Simulation summary

1. CuHgZnGaTe4 (space group I-4, No. 82), temperature: 300: r2SCAN LTC in the direction of easiest heat flow at 300 K from the phonon Boltzmann equation at the r2SCAN level 2.62 W m⁻¹ K⁻¹, average lattice thermal conductivity κL at 300 K without isotope scattering (Boltzmann transport equation, r2SCAN) 2.50 W m⁻¹ K⁻¹, four-phonon (4ph) share of scattering among the phonons responsible for heat transport at 300 K from the Peierls–Boltzmann equation in r2SCAN 21.7 %, mean free path above which phonons carry half of the heat at 300 K (Boltzmann transport, r²SCAN) 77.4 nm, r2SCAN-BTE κl ∥ a at 300 K 2.62 W m⁻¹ K⁻¹, κ_lat,b (300 K, BTE, r2SCAN) 2.62 W m⁻¹ K⁻¹
2. YTiSbO6 (space group P312, No. 149), temperature: 300: r2SCAN LTC in the direction of easiest heat flow at 300 K from the phonon Boltzmann equation at the r2SCAN level 8.94 W m⁻¹ K⁻¹, average lattice thermal conductivity κL at 300 K without isotope scattering (Boltzmann transport equation, r2SCAN) 8.46 W m⁻¹ K⁻¹, four-phonon (4ph) share of scattering among the phonons responsible for heat transport at 300 K from the Peierls–Boltzmann equation in r2SCAN 3.5 %, mean free path above which phonons carry half of the heat at 300 K (Boltzmann transport, r²SCAN) 38.1 nm, r2SCAN-BTE κl ∥ a at 300 K 8.94 W m⁻¹ K⁻¹, κ_lat,b (300 K, BTE, r2SCAN) 8.94 W m⁻¹ K⁻¹
3. gamma-FeO(OH) (space group Cmc21), temperature: 300: r2SCAN+rVV10 (remark: without scattering by spins) LTC in the direction of easiest heat flow at 300 K from the phonon Boltzmann equation at the r2SCAN level 17.59 W m⁻¹ K⁻¹, average lattice thermal conductivity κL at 300 K without isotope scattering (Boltzmann transport equation, r2SCAN) 12.72 W m⁻¹ K⁻¹, r2SCAN-BTE κl ∥ a at 300 K 17.59 W m⁻¹ K⁻¹, κ_lat,b (300 K, BTE, r2SCAN) 5.49 W m⁻¹ K⁻¹, c-axis lattice thermal conductivity at 300 K from the Boltzmann transport equation with r2SCAN 14.97 W m⁻¹ K⁻¹ [lab value: FeO(OH) (goethite, Pnma): thermal conductivity 2.91 W/(m K) (polycrystal, 298 K)]
4. zinc oxide (space group P63mc, No. 186): r2SCAN LTC in the direction of easiest heat flow at 300 K from the phonon Boltzmann equation at the r2SCAN level 37.46 W m⁻¹ K⁻¹
5. AlSiPN4 (space group P21/m, No. 11), temperature: 300, grain: 20: r2SCAN LTC in the direction of easiest heat flow at 300 K from the phonon Boltzmann equation at the r2SCAN level 167.20 W m⁻¹ K⁻¹, average lattice thermal conductivity κL at 300 K without isotope scattering (Boltzmann transport equation, r2SCAN) 109.15 W m⁻¹ K⁻¹, four-phonon (4ph) share of scattering among the phonons responsible for heat transport at 300 K from the Peierls–Boltzmann equation in r2SCAN 2.4 %, mean free path above which phonons carry half of the heat at 300 K (Boltzmann transport, r²SCAN) 193.6 nm, r2SCAN-BTE κl ∥ a at 300 K 76.36 W m⁻¹ K⁻¹, κ_lat,b (300 K, BTE, r2SCAN) 167.20 W m⁻¹ K⁻¹
6. YScTe2SeS (space group P1, No. 1), temperature: 300: r2SCAN LTC in the direction of easiest heat flow at 300 K from the phonon Boltzmann equation at the r2SCAN level 1.67 W m⁻¹ K⁻¹, average lattice thermal conductivity κL at 300 K without isotope scattering (Boltzmann transport equation, r2SCAN) 1.36 W m⁻¹ K⁻¹, four-phonon (4ph) share of scattering among the phonons responsible for heat transport at 300 K from the Peierls–Boltzmann equation in r2SCAN 6.4 %, mean free path above which phonons carry half of the heat at 300 K (Boltzmann transport, r²SCAN) 12.1 nm, r2SCAN-BTE κl ∥ a at 300 K 1.53 W m⁻¹ K⁻¹, κ_lat,b (300 K, BTE, r2SCAN) 1.54 W m⁻¹ K⁻¹
7. ZnSnN2 (space group Pmc21), temperature: 300, grain: 20: r2SCAN LTC in the direction of easiest heat flow at 300 K from the phonon Boltzmann equation at the r2SCAN level 61.77 W m⁻¹ K⁻¹, average lattice thermal conductivity κL at 300 K without isotope scattering (Boltzmann transport equation, r2SCAN) 63.15 W m⁻¹ K⁻¹, four-phonon (4ph) share of scattering among the phonons responsible for heat transport at 300 K from the Peierls–Boltzmann equation in r2SCAN 6.0 %, mean free path above which phonons carry half of the heat at 300 K (Boltzmann transport, r²SCAN) 222.9 nm, r2SCAN-BTE κl ∥ a at 300 K 61.77 W m⁻¹ K⁻¹, κ_lat,b (300 K, BTE, r2SCAN) 47.32 W m⁻¹ K⁻¹
8. kesterite Ag2ZnGeS4 (space group I-4, No. 82): r2SCAN LTC in the direction of easiest heat flow at 300 K from the phonon Boltzmann equation at the r2SCAN level 0.74 W m⁻¹ K⁻¹
9. HfTa3O6 (space group R-3, No. 148), temperature: 300: r2SCAN LTC in the direction of easiest heat flow at 300 K from the phonon Boltzmann equation at the r2SCAN level 14.15 W m⁻¹ K⁻¹, average lattice thermal conductivity κL at 300 K without isotope scattering (Boltzmann transport equation, r2SCAN) 12.84 W m⁻¹ K⁻¹, four-phonon (4ph) share of scattering among the phonons responsible for heat transport at 300 K from the Peierls–Boltzmann equation in r2SCAN 3.3 %, mean free path above which phonons carry half of the heat at 300 K (Boltzmann transport, r²SCAN) 153.3 nm, r2SCAN-BTE κl ∥ a at 300 K 12.16 W m⁻¹ K⁻¹, κ_lat,b (300 K, BTE, r2SCAN) 12.16 W m⁻¹ K⁻¹
10. Cu2BeSiSe4 (space group I-4, No. 82), temperature: 300: r2SCAN LTC in the direction of easiest heat flow at 300 K from the phonon Boltzmann equation at the r2SCAN level 6.85 W m⁻¹ K⁻¹, average lattice thermal conductivity κL at 300 K without isotope scattering (Boltzmann transport equation, r2SCAN) 6.68 W m⁻¹ K⁻¹, four-phonon (4ph) share of scattering among the phonons responsible for heat transport at 300 K from the Peierls–Boltzmann equation in r2SCAN 11.8 %, mean free path above which phonons carry half of the heat at 300 K (Boltzmann transport, r²SCAN) 140.2 nm, r2SCAN-BTE κl ∥ a at 300 K 6.49 W m⁻¹ K⁻¹, κ_lat,b (300 K, BTE, r2SCAN) 6.49 W m⁻¹ K⁻¹
11. AlCrP2O2N4 (space group P-1, No. 2), temperature: 300, grain: 20: r2SCAN (remark: without scattering by spins) LTC in the direction of easiest heat flow at 300 K from the phonon Boltzmann equation at the r2SCAN level 70.64 W m⁻¹ K⁻¹, average lattice thermal conductivity κL at 300 K without isotope scattering (Boltzmann transport equation, r2SCAN) 58.07 W m⁻¹ K⁻¹, r2SCAN-BTE κl ∥ a at 300 K 47.71 W m⁻¹ K⁻¹, κ_lat,b (300 K, BTE, r2SCAN) 70.42 W m⁻¹ K⁻¹, c-axis lattice thermal conductivity at 300 K from the Boltzmann transport equation with r2SCAN 57.91 W m⁻¹ K⁻¹
12. GaGe2Si4As (space group Pmm2), temperature: 300: r2SCAN LTC in the direction of easiest heat flow at 300 K from the phonon Boltzmann equation at the r2SCAN level 58.76 W m⁻¹ K⁻¹, average lattice thermal conductivity κL at 300 K without isotope scattering (Boltzmann transport equation, r2SCAN) 54.28 W m⁻¹ K⁻¹, four-phonon (4ph) share of scattering among the phonons responsible for heat transport at 300 K from the Peierls–Boltzmann equation in r2SCAN 6.8 %, mean free path above which phonons carry half of the heat at 300 K (Boltzmann transport, r²SCAN) 306.3 nm, r2SCAN-BTE κl ∥ a at 300 K 58.76 W m⁻¹ K⁻¹, κ_lat,b (300 K, BTE, r2SCAN) 51.40 W m⁻¹ K⁻¹
13. MgAl2SiAs4 (space group Pmn21), temperature: 300: r2SCAN LTC in the direction of easiest heat flow at 300 K from the phonon Boltzmann equation at the r2SCAN level 28.44 W m⁻¹ K⁻¹, average lattice thermal conductivity κL at 300 K without isotope scattering (Boltzmann transport equation, r2SCAN) 28.46 W m⁻¹ K⁻¹, four-phonon (4ph) share of scattering among the phonons responsible for heat transport at 300 K from the Peierls–Boltzmann equation in r2SCAN 10.3 %, mean free path above which phonons carry half of the heat at 300 K (Boltzmann transport, r²SCAN) 304.8 nm, r2SCAN-BTE κl ∥ a at 300 K 28.11 W m⁻¹ K⁻¹, κ_lat,b (300 K, BTE, r2SCAN) 28.22 W m⁻¹ K⁻¹
14. K6NaGeVO8 (space group P21, No. 4), temperature: 300: r2SCAN LTC in the direction of easiest heat flow at 300 K from the phonon Boltzmann equation at the r2SCAN level 0.78 W m⁻¹ K⁻¹, average lattice thermal conductivity κL at 300 K without isotope scattering (Boltzmann transport equation, r2SCAN) 0.69 W m⁻¹ K⁻¹, four-phonon (4ph) share of scattering among the phonons responsible for heat transport at 300 K from the Peierls–Boltzmann equation in r2SCAN 17.5 %, mean free path above which phonons carry half of the heat at 300 K (Boltzmann transport, r²SCAN) 5.7 nm, r2SCAN-BTE κl ∥ a at 300 K 0.62 W m⁻¹ K⁻¹, κ_lat,b (300 K, BTE, r2SCAN) 0.78 W m⁻¹ K⁻¹
15. K2Mg4SiAs2 (space group I4/mmm, No. 139), temperature: 300: r2SCAN LTC in the direction of easiest heat flow at 300 K from the phonon Boltzmann equation at the r2SCAN level 6.05 W m⁻¹ K⁻¹, average lattice thermal conductivity κL at 300 K without isotope scattering (Boltzmann transport equation, r2SCAN) 4.64 W m⁻¹ K⁻¹, four-phonon (4ph) share of scattering among the phonons responsible for heat transport at 300 K from the Peierls–Boltzmann equation in r2SCAN 9.6 %, mean free path above which phonons carry half of the heat at 300 K (Boltzmann transport, r²SCAN) 27.6 nm, r2SCAN-BTE κl ∥ a at 300 K 6.05 W m⁻¹ K⁻¹, κ_lat,b (300 K, BTE, r2SCAN) 6.05 W m⁻¹ K⁻¹
16. SrCaCo2N2 (space group Pmmm, No. 47), temperature: 300: r2SCAN (remark: without scattering by spins) LTC in the direction of easiest heat flow at 300 K from the phonon Boltzmann equation at the r2SCAN level 67.33 W m⁻¹ K⁻¹, average lattice thermal conductivity κL at 300 K without isotope scattering (Boltzmann transport equation, r2SCAN) 30.37 W m⁻¹ K⁻¹, r2SCAN-BTE κl ∥ a at 300 K 10.05 W m⁻¹ K⁻¹, κ_lat,b (300 K, BTE, r2SCAN) 12.03 W m⁻¹ K⁻¹, c-axis lattice thermal conductivity at 300 K from the Boltzmann transport equation with r2SCAN 67.33 W m⁻¹ K⁻¹